Simulation summary

bixbyite In2O3 [Ia-3], interstitial F next to interstitial H, charge +1, spin 1/2, about C1 symmetry, nucleus: In with 5 O at 2.10 to 2.21 Å and 1 F at 2.14 Å, 4.38 Å from the atom with the most spin
functional: PBEsol on HSE06 geometries
remark: the defect's images may have set the spin's place; the isotropic part lacks core polarization
isotropic ¹¹⁵In hyperfine coupling a: -101 MHz
axial ¹¹⁵In hyperfine coupling b (A∥ = a + 2b): 4.44 MHz

ZnGaInO4 [#10], V_In center, Ga and Zn ordered in rows, charge 0, spin 1/2, on the In site with 6 O at a mean 2.19 Å, about C1 symmetry, nucleus: In with 6 O at 2.08 to 2.39 Å, 3.13 Å from the atom with the most spin
functional: DD-PBE0 on HSE06 geometries
remark: the state is in doubt; the isotropic part lacks core polarization
isotropic ¹¹⁵In hyperfine coupling a: -20.6 MHz
axial ¹¹⁵In hyperfine coupling b (A∥ = a + 2b): -0.28 MHz